Simulation summary

compound & case & theory & remark & O K-edge XANES peak height (absolute cross section, peak 1 of 3) [Mb] & O K-edge XAS intensity at the top of peak 2 of 3 (as a cross section) [Mb] & O K-edge XAS peak height (absolute cross section, 3rd of 3 peaks) [Mb] \\
\hline
InGaZnO$_4$ (amorphous, low density, 4.75 g/cm³) & O atom (neighbours Zn at 1.89 Å (which has 3 O), Ga at 1.92 Å (4 O), Ga at 2.13 Å (5 O), In at 2.22 Å (5 O); 1.81 Å from the defect) at an O vacancy (charge +2; the missing O was bonded to 1 In, 1 Ga and 2 Zn; nearest metals Zn at 2.0 Å, Ga at 2.1 Å, Zn at 2.1 Å, In at 2.9 Å and Zn at 3.1 Å), broadened by 1 eV, energy scale aligned to the experimental peak of ZnO & r2SCAN with a full core hole & not checked against measurements; a learned potential made the glass & 1.30 & 0.87 & 0.47 \\